Within r2SCAN+rVV10, (tert-butyl)(dimethylamino)dimethylsilane adsorbed on bare Ru(0001) slab (1.01 nm² surface unit cell) is found to have a shortest distance from the molecule's N to the surface's Ru of 2.41 Å, a largest Si-N bond stretch on adsorption of 5 % and an adsorbate net charge from Bader analysis of 0.03 e.